{"formula": "Li4Ba2SrCaP4", "sg": "C2/m, monoclinic", "xc": "HSE06 hybrid DFT", "shortest Li–X distance (X in the first shell) [angstrom]": 2.512, "longest Li–neighbour distance in the first coordination sphere [angstrom]": 2.602}
{"formula": "Li3In2", "sg": "R-3m, rhombohedral", "case": "+1% (0001) biaxial strain, out-of-plane dimension fixed", "xc": "r2SCAN meta-GGA", "remark": "doubtful: the differences between the cells may be largely numerical noise or rounding", "shortest Li–X distance (X in the first shell) [angstrom]": 2.779}